- Ge3SiTe4 (Pmn21), (210) surface: RPBE (remark: on (210), next to Ge and Si) DFT-RPBE H2 dissociation barrier starting from the gas-phase molecule 0.798 eV, H2 dissociation TS energy (RPBE) 0.80 eV
- Hg3ZnSe4 (I-42m), (1 1 0) slab: r2SCAN meta-GGA γ_surf 0.24 J m⁻²